First-principles data

Task: estimate the DFT-r2SCAN result for NbNi12Ge3 (space group P4/mmm).
Answer: width of hyperbolic range 0.00 eV and mean interband ε2 from 800 to 2500 nm 55

Task: estimate the DFT-r2SCAN result for Mg4NiSn (space group Immm).
Answer: width of hyperbolic range 0.00 eV and mean interband ε2 from 800 to 2500 nm 42

Task: estimate the DFT-r2SCAN result for CuZn15 (space group P-6m2).
Answer: width of hyperbolic range 0.00 eV and mean interband ε2 from 800 to 2500 nm 30

Task: estimate the DFT-r2SCAN result for Mg5Al (space group P1).
Answer: width of hyperbolic range 0.00 eV and mean interband ε2 from 800 to 2500 nm 85

Task: estimate the r²SCAN+rVV10 result for La4YTe5 (space group I4/m).
Answer: width of hyperbolic range 0.00 eV and mean interband ε2 from 800 to 2500 nm 4.2

Task: estimate the DFT-r2SCAN result for SrMgPdZn2 (space group Imm2).
Answer: width of hyperbolic range 0.00 eV and mean interband ε2 from 800 to 2500 nm 47

Q: What does DFT-r2SCAN give for Zn2Ga7Al2 (space group C2/m)?
A: The width of hyperbolic range is 0.00 eV and the mean interband ε2 from 800 to 2500 nm is 110.

Q: What does DFT-r2SCAN give for NiAg2Zn3 (space group Cmmm)?
A: The width of hyperbolic range is 0.00 eV and the mean interband ε2 from 800 to 2500 nm is 15.

Task: estimate the DFT-r2SCAN result for Y6Pd5Zn (space group Cmmm).
Answer: width of hyperbolic range 0.00 eV and mean interband ε2 from 800 to 2500 nm 19

Task: estimate the DFT-r2SCAN result for PdAu2Al2 (space group Cmc21).
Answer: width of hyperbolic range 0.00 eV and mean interband ε2 from 800 to 2500 nm 35

Q: What does DFT-r2SCAN give for SrPdZn3 (space group Cmcm)?
A: The width of hyperbolic range is 0.00 eV and the mean interband ε2 from 800 to 2500 nm is 42.

Task: estimate the DFT-r2SCAN result for LaFe2Si (space group R-3m).
Answer: width of hyperbolic range 0.29 eV and mean interband ε2 from 800 to 2500 nm 25

Q: What does DFT-r2SCAN give for Ti4SnBiN2 (space group P-6m2)?
A: The width of hyperbolic range is 0.00 eV and the mean interband ε2 from 800 to 2500 nm is 35.

Task: estimate the DFT-r2SCAN result for BaYAg10 (space group Pmmm).
Answer: width of hyperbolic range 0.00 eV and mean interband ε2 from 800 to 2500 nm 33

Q: What does DFT-r2SCAN give for LaMgIn2 (space group Cmcm)?
A: The width of hyperbolic range is 0.00 eV and the mean interband ε2 from 800 to 2500 nm is 33.

Task: estimate the DFT-r2SCAN result for V5Mo4Mn (space group P4/mmm).
Answer: width of hyperbolic range 0.00 eV and mean interband ε2 from 800 to 2500 nm 51